DFT results

- Rh₅Mg in P6̄2m, hexagonal, +1% biaxial strain in the (0001) plane: MACE-MPA-0 (machine-learned potential) energy relative to the unstrained cell 3.272 meV/atom, mean in-plane stress, positive in tension 3.555 GPa
- NiAs-type magnesium selenide in P6₃/mmc, hexagonal, +1% biaxial strain in the (0001) plane: WC energy relative to the unstrained cell 1.771 meV/atom, mean in-plane stress, positive in tension 1.425 GPa
- AlSc₃N₄ in R3̄m, rhombohedral, -1% biaxial strain in the (0001) plane: DFT-PBEsol energy relative to the unstrained cell 3.691 meV/atom, mean in-plane stress, positive in tension -5.461 GPa
- HfZnCu₂S₄ in I4̄2m, tetragonal, +1.6% biaxial strain in the (001) plane: PBEsol+U energy relative to the unstrained cell 2.310 meV/atom, mean in-plane stress, positive in tension 1.257 GPa
- Al₄NbZr in F4̄3m, cubic, +1% biaxial strain in the (001) plane: PET-OMat-S (machine-learned potential) energy relative to the unstrained cell 2.728 meV/atom, mean in-plane stress, positive in tension 2.578 GPa
- GaAlBAs3 in P3m1, +3% biaxial strain in the (0001) plane: SOGGA11 energy relative to the unstrained cell 17.59 meV/atom, mean in-plane stress, positive in tension 4.553 GPa
- SnHgAg₂S₂Se₂ in Fmm2, orthorhombic, +2.4% biaxial strain in the (001) plane: DFT (r2SCAN) energy relative to the unstrained cell 3.755 meV/atom, mean in-plane stress, positive in tension 0.934 GPa
- WSTe in P3̄m1, trigonal, +0.8% biaxial strain in the (0001) plane: rev-vdW-DF2 energy relative to the unstrained cell 1.491 meV/atom, mean in-plane stress, positive in tension 1.626 GPa
- AuLaO₂ in R3̄m, rhombohedral, +1% biaxial strain in the (0001) plane: DFT-PBEsol energy relative to the unstrained cell 1.671 meV/atom, mean in-plane stress, positive in tension 1.571 GPa
- Hg₂ZnCdSTe₃ in Amm2, orthorhombic, -0.8% biaxial strain in the (001) plane: Stillinger-Weber (force field) energy relative to the unstrained cell 0.741 meV/atom, mean in-plane stress, positive in tension -0.490 GPa
- Pd₂NiNb₃Ti₆ in Cmmm, orthorhombic, +2.25% shear strain between [100] and [001]: PET-OMat-S (machine-learned potential) energy relative to the unstrained cell 1.427 meV/atom, shear stress 1.232 GPa
- Bi₂Sb₂S₃Te₃ in R3̄m, rhombohedral, +6.75% shear strain between [1-100] and [0001]: DFT (LDA) energy relative to the unstrained cell 14.87 meV/atom, shear stress 2.535 GPa
- ZrSe₂Br₂ in C2/m, monoclinic, -3.6% biaxial strain in the (001) plane, other dimensions held: r²SCAN+D3(BJ) energy relative to the unstrained cell 23.33 meV/atom, mean in-plane stress, positive in tension -4.086 GPa
- Mg₄TeSe₃ in Pm3̄m, cubic, +1% biaxial strain in the (111) plane: DFT-PBEsol energy relative to the unstrained cell 1.594 meV/atom, mean in-plane stress, positive in tension 1.201 GPa
- In₂ScYN₄ in I4̄m2, tetragonal, +4.5% biaxial strain in the (001) plane: DFT-PBEsol energy relative to the unstrained cell 36.94 meV/atom, mean in-plane stress, positive in tension 9.394 GPa
- 3R-molybdenum(IV) selenide, -0.75% uniaxial strain along [11-20]: PET-OMAD-S+D3(BJ) (machine-learned potential) energy relative to the unstrained cell 0.622 meV/atom, uniaxial stress, positive in tension -1.381 GPa
- hexagonal GaInO₃, -0.75% uniaxial strain along [11-20]: PET-OMat-S (machine-learned potential) energy relative to the unstrained cell 0.342 meV/atom, uniaxial stress, positive in tension -1.271 GPa
- Zn₂Li₂RbCsO₄ in C222, orthorhombic, +2% uniaxial strain along [001]: DFT (r2SCAN) energy relative to the unstrained cell 2.094 meV/atom, uniaxial stress, positive in tension 2.292 GPa
- Hf2GaN in P63/mmc, +1.5% uniaxial strain along [1-100], other dimensions held: DFT (r2SCAN) energy relative to the unstrained cell 3.278 meV/atom, uniaxial stress, positive in tension 4.504 GPa
- NiLaO₃ in Imma, orthorhombic, +1.5% shear strain between [010] and [001]: PET-MAD-S 1.6 (machine-learned potential) energy relative to the unstrained cell 0.737 meV/atom, shear stress 1.371 GPa
- SnGeO₄ in Cmmm, orthorhombic, -1.5% biaxial strain in the (001) plane: AM05 energy relative to the unstrained cell 4.578 meV/atom, mean in-plane stress, positive in tension -4.547 GPa
- platinum (Pt) in Fm3̄m, cubic, +0.75% biaxial strain in the (111) plane: MEAM (force field) energy relative to the unstrained cell 1.743 meV/atom, mean in-plane stress, positive in tension 2.436 GPa
- InYGe₂O₇ in C2, monoclinic, +2% biaxial strain in the (001) plane, other dimensions held: DFT-PBEsol energy relative to the unstrained cell 9.662 meV/atom, mean in-plane stress, positive in tension 5.564 GPa
- B1 barium monotelluride, +1.5% biaxial strain in the (001) plane, other dimensions held: PET-MAD-S 1.6+D3(BJ) (machine-learned potential) energy relative to the unstrained cell 5.086 meV/atom, mean in-plane stress, positive in tension 1.181 GPa
- BeK₂Rb₂AsP in R3m, rhombohedral, -1% uniaxial strain along [11-20]: DFT-PBEsol energy relative to the unstrained cell 0.268 meV/atom, uniaxial stress, positive in tension -0.252 GPa
- orthorhombic calcium metagermanate perovskite, -0.75% biaxial strain in the (100) plane: DFT (r2SCAN) energy relative to the unstrained cell 1.479 meV/atom, mean in-plane stress, positive in tension -3.093 GPa
- FeCeGe₃ in I4mm, tetragonal, +1% uniaxial strain along [001]: rSCAN energy relative to the unstrained cell 0.580 meV/atom, uniaxial stress, positive in tension 1.489 GPa
- Al₃Ir₃TiHf₂Mg₃ in Imm2, orthorhombic, -0.75% biaxial strain in the (001) plane: DFT (r2SCAN) energy relative to the unstrained cell 0.964 meV/atom, mean in-plane stress, positive in tension -1.297 GPa
- wurtzite GaN in P63mc, +4.5% shear strain between [0001] and [1-100]: Tersoff (force field) energy relative to the unstrained cell 5.896 meV/atom, shear stress 3.699 GPa
- V2S5 in P21/m, -0.5% biaxial strain in the (001) plane: DFT (LDA) energy relative to the unstrained cell 0.404 meV/atom, mean in-plane stress, positive in tension -0.699 GPa
- 2H-tungsten(IV) selenide, -3% uniaxial strain along [0001], other dimensions held: GFN1-xTB (tight binding) energy relative to the unstrained cell 5.011 meV/atom, uniaxial stress, positive in tension -3.165 GPa
- CdLiPTe₄ in I4̄, tetragonal, -1.6% uniaxial strain along [110]: DFT (r2SCAN) energy relative to the unstrained cell 0.438 meV/atom, uniaxial stress, positive in tension -0.255 GPa